Calculated properties

* reaction Rh(EtCp)(chd)* + O* → Rh(cyclo[CH2CHCHCHCHCH])(EtCp)* + OH* on Rh(100), chd: 1,3-cyclohexadiene: harmonic transition-state theory on rev-vdW-DF2 (remark: this method missed its lab check on barriers) log10 of the forward rate constant in site⁻¹ s⁻¹ at 200 °C and unit coverages -2.1, log10 of the forward rate constant in site⁻¹ s⁻¹ at 300 °C and unit coverages 0.6, log10 of the forward rate constant in site⁻¹ s⁻¹ at 400 °C and unit coverages 2.4